Ag3Mg2O3 (R-3m) | r²SCAN | net spin moment 0.00 μB per atom
Pb9Mn3O16 (P-4n2) | r2SCAN+U | net spin moment 0.00 μB per atom
SrNb2O4 (Pbcm) | r²SCAN | net spin moment 0.00 μB per atom
Sc8Zn3B12 (Imm2) | r²SCAN (remark: the magnetic order is undecided) | net spin moment 0.01 μB per atom